Simulation summary

YAl3O6 (space group R3, rhombohedral) by r2SCAN+rVV10 → enthalpy of formation -3.43 eV/atom
Sn2Si3Ge5 (space group Cm) by PBE → enthalpy of formation 0.06 eV/atom